With r²SCAN+rVV10, we obtain for a C atom (bonded to 2 N, and to Si of the surface) of intact adsorbed 1,3-dimethylimidazol-2-ylidene on Si0.5Ge0.5(100)-(2×1), with one H on each dimer atom (coverage 0.82 per nm²) (remark: one random arrangement of the alloy; at best metastable, as a reacted form is lower; a bond of the surface opens) a shortest bond length C-N of 1.35 Å, a longest bond length C-N of 1.36 Å, a bond length C-Si (to the surface) of 1.92 Å and a height above the adsorbate-free surface's top heavy atom of 1.8 Å.